DFT results

[HSE06 + SOC] SrTiGe2O7 [C2], holes: Seebeck coefficient α for a doping density of 1e+18/cm³ at 300 K = 653 μV K⁻¹, Seebeck coefficient α for a doping density of 1e+19/cm³ at 300 K = 456 μV K⁻¹, Seebeck coefficient α for a doping density of 1e+20/cm³ at 300 K = 263 μV K⁻¹, Seebeck coefficient α for a doping density of 1e+21/cm³ at 300 K = 114 μV K⁻¹